compound; case; method; remark; initial-state O 1s binding-energy shift (relative to its element's mean in the defect-free film) [eV]; initial-state O 1s binding-energy shift (relative to the same atom without the defect) [eV]
amorphous InGaZnO4 with a low mass density of 5.24 g cm⁻³; "O atom (bonded to 1 In, 1 Ga and 1 Zn; 3.84 Å from the defect) at an O vacancy (charge 0; the missing O was bonded to 2 In and 1 Ga; nearest metals In at 1.7 Å, In at 1.8 Å, Ga at 2.2 Å, Ga at 2.9 Å and In at 3.4 Å)"; r2SCAN meta-GGA; "not checked against measurements; a learned potential made the glass; with the core hole its sign may differ"; 0.43; 0.56